Calculated properties

Task: estimate the DFT-PBE result for Hg1 S3 Zr1 in R-3c.
Answer: enthalpy of formation -0.90 eV/atom

Q: What does rSCAN give for Cd2 In2 Mg1 O8 Si1 in Cm (remark: doubtful: it includes the strain energy of another functional's geometry)?
A: The enthalpy of formation is -2.02 eV/atom.

Q: What does PET-OMat-S+D3(BJ) (machine-learned potential) give for a two-dimensional crystal of rhombohedral moly disulfide (1 layer)?
A: The enthalpy of formation is -0.92 eV/atom.

Task: estimate the DFT-PBEsol result for Mo6 Ti1 in C2/m.
Answer: enthalpy of formation -0.09 eV/atom

Q: What does DFT-PBE give for Al6 Cu1 Pt2 in P-3m1?
A: The enthalpy of formation is -0.64 eV/atom.

Q: What does DFT-r2SCAN give for wurtzite zinc monosulfide in P63mc?
A: The enthalpy of formation is -0.98 eV/atom.
Experiment gives ZnS (sphalerite, F-43m) a formation enthalpy of -206 kJ/mol (298 K).

Task: estimate the DFT-PBE result for C5 Ge1 Si5 Sn1 in P3m1.
Answer: enthalpy of formation 0.21 eV/atom

Task: estimate the DFT-PBEsol result for MgZnAl4S8 in F-43m.
Answer: enthalpy of formation -1.15 eV/atom